Compound; Space group; Case; Functional; Remark; Result
a-In–Ga–Zn–O with cation ratio In:Ga:Zn = 1:4:1; -; "Ga atom (bonded to 5 O; 3.90 Å from the defect) at an O vacancy (charge 0; the missing O was bonded to 1 In, 2 Ga and 1 Zn; nearest metals Ga at 1.5 Å, Zn at 1.8 Å, In at 2.3 Å, Ga at 2.8 Å and Zn at 3.1 Å)"; DFT (r2SCAN); "not checked against measurements; a learned potential made the glass; with the core hole its sign may differ"; "ΔEB(Ga 1s, initial state) with respect to the pristine-film Ga average 0.06 eV; Ga 1s binding energy shift in the initial-state approximation, relative to the same atom without the defect 0.04 eV"
an O vacancy with 2 N in place of 2 O beside it near the interface of orthorhombic HfO2(100) on amorphous SiO2; -; 0.7 Å into the orthorhombic HfO2 from interface 1; hybrid DFT (HSE06); one site in one model; net spin polarization N↑ − N↓ in charge state 0 0.00 Bohr magnetons
Si0.5Ge0.5(100)-(2×1), with one Cl on each dimer atom, after adsorbing 6.5 O per nm²; -; 1.23 nm² cell; RPBE//r²SCAN+rVV10; "a rebuilt layer, which a real surface needn't reach; one random arrangement of the alloy; r2SCAN+rVV10 missed its lab check on level shifts"; change in the vacuum level from the unmodified surface, with potentials aligned deep in the slab -0.59 eV
Ir; #225; (111) cleavage with H occupying interstitial sites on the fracture plane, 5.21 H per nm² or 1 per 3 primitive cells of the plane, neutral cell, cut between atomic planes 2.22 Å apart; PBEsol on rescaled r²SCAN geometries; not checked against measurements; relaxed work of separation W_sep (both surfaces combined) 4.13 J/m^2
Al; Fm-3m; Mn-N pair (Mn on Al's site and interstitial N), 108-site supercell, 3.43 Å apart, sharing 2 host neighbours, N beside 4 Al; RPBE on rescaled r²SCAN geometries; "not checked against measurements; may not be converged with the k-mesh"; binding energy (positive for attraction) -0.079 eV
homogeneous gas-phase protolytic reaction between W(CH3)6 and CH3OH producing W(CH3O)(CH3)5 and CH4; -; -; ωB97M-V//ωB97X-D3(BJ); -; "quantum tunnelling correction factor at 100 °C from the Eckart model for the highest transition state 3.2; quantum tunnelling correction factor at 200 °C from the Eckart model for the highest transition state 2; quantum tunnelling correction factor at 300 °C from the Eckart model for the highest transition state 1.6; quantum tunnelling correction factor at 400 °C from the Eckart model for the highest transition state 1.4"
hydroxylated alpha-phase Al2O3 (0001) with 15.3 × 10¹⁴ bridging OH groups per cm²; -; "Al atom (in C4H10AlO2; bonded to 2 O, and to 3 O of the surface) of the adsorbed product of the step O-AlMe(OiPr)* + H2O2 → O-Al(OMe)(OiPr)* + H2O (earlier: AlMe2(OiPr) monomer binds at O-H and loses Me as CH4), coverage 0.73 per nm²"; PBEsol ΔSCF on r²SCAN+rVV10 geometries; "its lab check passed, but had no case like this; the product may have lower forms"; EB(Al 2p3/2) − EB(substrate Al 2p3/2) 0.18 eV
hydroxylated m-ZrO2(-111) (2.3 terminal OH, 2.3 bridging OH, 2.3 H2O per nm²); -; etch step *Zr + *OH + HF(g) + H2O(g) → *Zr-F + H2O(g) + H2O(g) (HF turning OH into H2O, with H2O as the proton's relay), 1.33 nm² cell; r²SCAN+rVV10; "not checked against measurements; a better way to the gas may need less; no saddle was found; the barrier from the intact adsorbed state is unknown"; overall Ea (max. rise from any state to a later one, incl. desorption) 1.91 eV
a-In-Zn-O (cation ratio In:Zn = 2:1); -; "Zn atom (bonded to 4 O; 3.10 Å from the defect) at interstitial H (charge -1; as H on metal; nearest metals In at 1.8 Å, In at 2.1 Å, In at 2.4 Å, Zn at 3.0 Å and Zn at 3.1 Å)"; DFT (r2SCAN); "such values missed their lab check; a learned potential made the glass; usually not the lowest form at this charge"; "⁶⁷Zn quadrupolar coupling constant C_Q 16.5 MHz; asymmetry parameter η of the electric field gradient tensor 0.62"
clean monoclinic HfO2(001) slab; -; "surface O atom (bonded to 4 Hf; 2.8 Å below the adsorbate-free surface's top heavy atom) beside intact adsorbed CHF3, coverage 0.95 per nm²"; PBEsol ΔSCF on r²SCAN+rVV10 geometries; "its lab check passed, but had no case like this; the surface is metastable, as it has a lower form; a bond of the surface opens"; "binding energy Eb of the oxygen 1s level with respect to the vacuum level of the surface without adsorbates (calibrated to one measured line) 536.19 eV; EB(O 1s) − EB(substrate O 1s) 0.01 eV"
α-cristobalite SiO2(101) with 4.9 single silanols per nm²; -; band of the bend of OH bonded to Si (one mode per cell) at the reacting site after the step O-HfCl(OH)2* + H2O → O-Hf(OH)3* + HCl (earlier: HfCl4 binds at O-H and loses Cl as HCl, then H2O replaces the grafted group's Cl with OH, releasing HCl (twice)), 1.6 nm² cell; r²SCAN+rVV10; "such values missed their lab check in r2SCAN+rVV10; the product may have lower forms"; "harmonic normal-mode frequency 1089 1/cm; harmonic wavenumber after deuteration (H → D) 809 1/cm"
Al2MgO4 spinel; #227; point defect W_Mg, in the growth that favours it most, with chemical potentials relative to the elements of 0 eV for W and -3.01 eV for Mg; r²SCAN with HSE06 band edges; not checked against measurements; "defect formation energy at the valence band maximum (q = +2) -4.00 eV; defect formation energy at the valence band maximum (q = +1) 0.51 eV; defect formation energy at the valence band maximum (q = 0) 5.95 eV; defect formation energy at the valence band maximum (q = -1) 12.40 eV; defect formation energy at the valence band maximum (q = -2) 18.95 eV; defect formation energy at mid-gap 3.18 eV"
H interstitial in amorphous In-Zn-O (In:Zn = 1:3); -; 153-atom sample no. 3, Fermi level at the conduction band minimum, against ½H2; DD-PBE0; "a learned potential made the glass; not checked against measurements; includes a lasting rearrangement of the glass"; minimum E_form over sites (q = -1, hydroxyl next to 2 trapped electrons) 0.41 eV
a-In–Ga–Zn–O with cation ratio In:Ga:Zn = 1:1:4; -; Zn atom (bonded to 4 O at 1.91 to 2.06 Å), defect-free, quenched sample 5; HSE06 on r²SCAN geometries; "such values missed their lab check; a learned potential made the glass"; ⁶⁷Zn quadrupolar coupling constant C_Q -22.5 MHz
NH3 adsorbed on Rh(211) precovered with 1.7 (MeCp) per nm²; -; 1.78 nm² cell; rev-vdW-DF2; "this method missed its lab check on clean surfaces; the layer has a lower arrangement that the search missed; the clean surface's cell may differ in width"; ΔE_ads relative to the clean surface (positive = weaker adsorption) 0.23 eV
bixbyite In2O3; #206; point defect Sc_In, C2-symmetric In site, charge +2, no free-carrier scattering, 1e20 defects/cm³; PBEsol (partly with r²SCAN force constants) + T-matrix and Boltzmann transport; the same calculation in r2SCAN missed its lab check on dopants that give free carriers; lattice thermal conductivity at 300 K with defect scattering from the mass difference only 12.4 W/(m K)